Calculated properties

InGaPSb (space group #160) by DFT (PBE) -> formation energy from the elements -0.20 eV/atom
WHf3Se2Te6 (space group #156) by rev-vdW-DF2 -> formation energy from the elements -0.58 eV/atom
La2NiGeO6 (space group #123) by DFT (PBEsol) -> formation energy from the elements -2.47 eV/atom
Hf2Zr3N5 (space group #166) by PET-MAD-S 1.6 (machine-learned potential) -> formation energy from the elements -1.95 eV/atom
Ta3SnS8, free-standing 2D crystal by SevenNet-l3i5 (machine-learned potential) -> formation energy from the elements -0.83 eV/atom
RuFeNiSi6 (space group Imm2) by DFT (PBEsol) -> formation energy from the elements -0.44 eV/atom
lithium indium disulfide (LiInS2) (space group #156) by RPBE (remark: doubtful: it includes the strain energy of another functional's geometry) -> formation energy from the elements -0.65 eV/atom
SiSn (space group Pm-3m) by DFT-LDA -> formation energy from the elements 0.52 eV/atom
Re4Se5S3 (space group #8) by PET-OMat-S (machine-learned potential) (remark: doubtful: it includes the strain energy of another functional's geometry) -> formation energy from the elements -0.22 eV/atom
TeMoO6 (space group #25) by r2SCAN meta-GGA (remark: doubtful: it includes the strain energy of another functional's geometry) -> formation energy from the elements -1.45 eV/atom
InBAl2P4 (space group #6) by DFT-LDA -> formation energy from the elements -0.29 eV/atom
KO (space group P-62m) by LAK -> formation energy from the elements -1.26 eV/atom; vs experimental value: K2O2 (Cmce): formation enthalpy -494.1 kJ/mol (298.15 K)
Cd3SSe2 (space group #9) by r2SCAN meta-GGA (remark: doubtful: it includes the strain energy of another functional's geometry) -> formation energy from the elements -0.76 eV/atom
Co2PtNiAs2 (space group #189) by DFT-LDA (remark: doubtful: it includes the strain energy of another functional's geometry) -> formation energy from the elements -0.02 eV/atom
Hf2ZrMoO8 (space group P2) by r2SCAN meta-GGA (remark: doubtful: it includes the strain energy of another functional's geometry) -> formation energy from the elements -3.32 eV/atom
Nb2ZrMoO8 (space group #25) by DFT (PBEsol) -> formation energy from the elements -2.52 eV/atom